DFT results

Crystal	Symmetry	Method	Remark	Y₂Ga₂Se–Y₂In₂Se mixing energy (R-3m endmembers as reference) [meV per atom]
Y2InGaSe	Cm	DFT (r2SCAN)	doubtful: two programs disagree under PBEsol	12.79